KO (Cmce), (110) surface, 7.2 Å film; HSE; conduction band minimum below the vacuum level 0.76 eV
I<sub>2</sub>Na<sub>4</sub>O (100) (No. 139), 6.9 Å film; r2SCAN+D4; conduction band minimum below the vacuum level 2.03 eV
AuPSr (11-20) (No. 194), 4.3 Å film; LAK; conduction band minimum below the vacuum level 2.72 eV
Hf<sub>2</sub>S<sub>8</sub>SnZr (No. 12), freestanding sheet, 2 layers; rVV10; conduction band minimum below the vacuum level 5.81 eV
Al<sub>3</sub>As<sub>2</sub>P (100) (No. 119), 6.0 Å film; DFT-LDA; conduction band minimum below the vacuum level 5.35 eV
ordered In<sub>0.5</sub>Ga<sub>0.5</sub>Sb (110) (No. 122), 11.2 Å film; MS-PBEl; conduction band minimum below the vacuum level 3.91 eV
BaSn2Te3 (P-3m1), (11-20) surface, 9.2 Å film; r²SCAN; conduction band minimum below the vacuum level 2.79 eV
PbSnTe<sub>2</sub> (No. 38), freestanding sheet, 2 layers; r2SCAN+rVV10 (remark: doubtful); conduction band minimum below the vacuum level 3.22 eV
Mn<sub>2</sub>S<sub>6</sub>Sn (No. 12), freestanding sheet, 1 layer; DFT-LDA; conduction band minimum below the vacuum level 5.93 eV
Sn<sub>2</sub>SrTe<sub>3</sub> (11-20) (No. 164), 11.3 Å film; r²SCAN; conduction band minimum below the vacuum level 3.48 eV
In<sub>2</sub>P<sub>2</sub>Sr (11-20) (No. 166), 8.2 Å film; r2SCAN+D3(BJ)-ATM; conduction band minimum below the vacuum level 2.92 eV
lithium hexafluorozirconate (Li<sub>2</sub>ZrF<sub>6</sub>) (No. 162), (10-11) slab, 12.6 Å film; r²SCAN; conduction band minimum below the vacuum level 3.18 eV
GaO<sub>3</sub>Sc (001) (No. 15), 5.3 Å film; HSE; conduction band minimum below the vacuum level 2.69 eV
PbCd2SeTe2 (Cm), (010) surface, 4.5 Å film; HSE; conduction band minimum below the vacuum level 3.17 eV
CsGeS<sub>5</sub>Ta (010) (No. 2), 13.2 Å film; HSE12; conduction band minimum below the vacuum level 3.53 eV
lithium hexafluorostannate (Li<sub>2</sub>SnF<sub>6</sub>) (No. 136), (001) slab, 9.2 Å film; DFT-LDA; conduction band minimum below the vacuum level 3.81 eV
InGa5TeSe5, sheet; DFT-LDA (remark: doubtful); conduction band minimum below the vacuum level 4.25 eV
HgNaSe (010) (No. 12), 5.4 Å film; r²SCAN; conduction band minimum below the vacuum level 2.78 eV
InNaSe<sub>2</sub> (11-20) (No. 166), 6.0 Å film; LAK; conduction band minimum below the vacuum level 3.44 eV
ordered In<sub>0.4</sub>Ga<sub>0.4</sub>Al<sub>0.2</sub>N (100) (No. 5), 7.4 Å film; HSE; conduction band minimum below the vacuum level 3.32 eV
BaLaNO (11-20) (No. 160), 5.7 Å film; PBEsol+D3; conduction band minimum below the vacuum level 1.48 eV
silver gallium telluride (AgGaTe<sub>2</sub>) (No. 14), (010) slab, 4.1 Å film; HSE; conduction band minimum below the vacuum level 3.30 eV
PtSSe<sub>3</sub>Zr (No. 8), freestanding sheet, 2 layers; HSE06+D3 (remark: doubtful); conduction band minimum below the vacuum level 4.59 eV
Hf<sub>2</sub>Se<sub>6</sub>Sn (No. 162), freestanding sheet, 1 layer; HSE12; conduction band minimum below the vacuum level 5.43 eV
lanthanum indate (LaInO<sub>3</sub>) (No. 11), (010) slab, 4.1 Å film; HISS+SOC; conduction band minimum below the vacuum level 2.02 eV
ordered Mg<sub>0.2</sub>Cd<sub>0.8</sub>S<sub>0.6</sub>Te<sub>0.4</sub> (100) (No. 119), 4.3 Å film; TM; conduction band minimum below the vacuum level 3.74 eV
As<sub>2</sub>BK<sub>3</sub> (110) (No. 15), 12.6 Å film; r2SCAN+D3(BJ)-ATM+SOC; conduction band minimum below the vacuum level 1.35 eV
HfSn2S6 (P-31m), sheet, 3 layers; DFT-LDA; conduction band minimum below the vacuum level 6.15 eV
BeTe<sub>3</sub>Zn<sub>2</sub> (11-20) (No. 156), 8.4 Å film; HSE; conduction band minimum below the vacuum level 2.97 eV
ScAlO3 (P21/m), (010) surface, 9.7 Å film; r2SCAN+rVV10; conduction band minimum below the vacuum level 1.52 eV
CsI<sub>3</sub>Ni (10-10) (No. 194), 13.7 Å film; GGA-PBEsol (remark: not the ground state); conduction band minimum below the vacuum level 3.94 eV
BeCl<sub>3</sub>Rb (010) (No. 36), 6.9 Å film; GGA-PBEsol; conduction band minimum below the vacuum level 1.39 eV